Q: What does r2SCAN+rVV10 with HSE06 band edges give for a Pb2O3(10-1) (P21/c)/Mg2Sn(110) (Fm-3m) junction?
A: The valence band offset ΔE_v (positive if lower in the substrate) is -1.99 eV and the conduction band offset ΔE_c (positive if lower in the substrate) is -0.04 eV.